Computed values

[MS2] MgSeO (P2_13, no. 198) (remark: doubtful: it includes the strain energy of another functional's geometry): alloy formation enthalpy from the Pa-3 parent compounds MgO2 and MgSe2 = 11.45 meV per atom